Calculated properties

Formula, Case, Functional, Remark, "Relative energy of the substitutional W–vacancy pair on Ru sites, referenced to the most stable W state there [eV]"
W diffusion along the coincidence interface of Ru(0001) with Al-terminated α-Al2O3(0001), "3:1 heterointerface supercell, azimuthal angle 30°, misfit strain of -1.6% and -1.6% accommodated in Al2O3", r2SCAN, this method missed its lab check; an idealized interface; not relaxed in its magnetic state; the cell's two interfaces act on each other across the thin layer, 0.94